| Crystal | Symmetry | Case | Functional | Remark | Result |
|---|---|---|---|---|---|
| CaF6In | Fm-3m, no. 225 | +3% biaxial strain in the (001) plane, other dimensions held | r2SCAN | doubtful | E_strain 12.79 meV atom⁻¹ |
| delafossite CuLaO2 | R-3m, no. 166 | -3% biaxial strain in the (11-20) plane | PET-MAD-S 1.6+D3(BJ) (machine-learned potential) | - | E_strain 18.74 meV atom⁻¹; direction-averaged in-plane stress σip (positive for tension) -5.788 GPa |